HI on Rh(111) in the presence of preadsorbed acac (1.9 ligands/nm²), 1.57 nm² cell, acac: acetylacetonate by rev-vdW-DF2 => nearest surface Rh distance from adsorbate I 2.63 Å, I–H bond distance in the adsorbate 1.67 Å